Calculated properties

A neutral Cd atom on Ga's site in clean (2×2)-reconstructed GaAs(111)B surface (A = 1.66 nm² per surface cell) was studied in HSE06-D3(BJ)//r²SCAN+rVV10 (remark: r2SCAN+rVV10 missed its lab check), where its E_seg(6→4), negative = favourable equals -0.10 eV.